Computed values

Calculations on the (11-20) surface of TiAl4 (R-3m) (8.8 Å film) with PET-OMAD-S (machine-learned potential) yield a specific surface energy of 1.38 J m-2.
Calculations on a (0001)-oriented surface of α-rhombohedral B (thickness t = 12.5 Å) with TPSS (remark: doubtful: it includes the strain energy of another functional's geometry) yield a specific surface energy of 3.56 J m-2.
Calculations on a (10-10)-oriented surface of VMoN2 (vanadium molybdenum nitride) (P6_3/mmc, hexagonal) (thickness t = 12.1 Å) with LDA (remark: doubtful: it includes the strain energy of another functional's geometry) yield a specific surface energy of 3.12 J m-2.
With SevenNet-0 (machine-learned potential), we obtain for the (100) surface of D023 ZrAl3 (I4/mmm) (8.0 Å film) a specific surface energy of 1.51 J m-2.
Calculations on a (110)-oriented surface of TiTaNbC3 (titanium tantalum niobium carbide) (I4mm, tetragonal) (thickness t = 6.7 Å) with LDA (remark: doubtful: it includes the strain energy of another functional's geometry) yield a specific surface energy of 2.02 J m-2.
With PBE, we obtain for a (010)-oriented surface of InSn intermetallic (C2/m, monoclinic) (thickness t = 8.5 Å) a specific surface energy of 0.33 J m-2.
With rSCAN, we obtain for a (11-20)-oriented surface of Cu2SeBr (R3m, rhombohedral) (thickness t = 7.7 Å) (remark: doubtful: it includes the strain energy of another functional's geometry) a specific surface energy of 0.31 J m-2.
Calculations on a (11-20)-oriented surface of WSiC2 (R3m, rhombohedral) (thickness t = 6.2 Å) with PBEsol yield a specific surface energy of 2.21 J m-2.
Calculations on a (110)-oriented surface of inverse Heusler Mn2CoSi (thickness t = 4.0 Å) with SevenNet-l3i5 (machine-learned potential) yield a specific surface energy of 2.21 J m-2.
With MACE-MPA-0 (machine-learned potential), we obtain for the (11-20) surface of HfZrCN (R3m) (9.7 Å film) a specific surface energy of 2.84 J m-2.
With PBEsol, we obtain for a (110)-oriented surface of AlAs (aluminum arsenide) (thickness t = 18.2 Å) a specific surface energy of 0.82 J m-2.
Calculations on a (11-20)-oriented surface of AlBN2 (R3m, rhombohedral) (thickness t = 5.7 Å) with LDA (remark: doubtful: it includes the strain energy of another functional's geometry) yield a specific surface energy of 1.48 J m-2.
Calculations on the (11-20) surface of TaSiC2 (P3m1) (8.0 Å film) with PET-OMat-S (machine-learned potential) yield a specific surface energy of 1.80 J m-2.
Calculations on a (11-20)-oriented surface of CuGaSTe (R3m, rhombohedral) (thickness t = 6.0 Å) with PBEsol yield a specific surface energy of 0.35 J m-2.
With SevenNet-0 (machine-learned potential), we obtain for a (100)-oriented surface of Ga2BAsSb2 (Imm2, orthorhombic) (thickness t = 5.9 Å) a specific surface energy of 0.32 J m-2.
With PBE, we obtain for a (001)-oriented surface of NbWMo intermetallic (Cmcm, orthorhombic) (thickness t = 6.8 Å) a specific surface energy of 2.90 J m-2.